crystal, symmetry, method, result
cubic EuZn, "Pm-3m, cubic", r²SCAN, plasma frequency 3.87 eV; rms Fermi velocity 4.59 ×10⁵ m/s; resistivity times mean free path 16.0 ×10⁻¹⁶ Ω m²
orthorhombic Ca4Pd3Zn, "Pmm2, orthorhombic", r²SCAN, "electrons per atom (filled shells, Pd 4d) 9.7; band centre from the Fermi level (filled shells, Pd 4d) -2.79 eV; electrons per atom (filled shells, Zn 3d) 10; band centre from the Fermi level (filled shells, Zn 3d) -7.45 eV"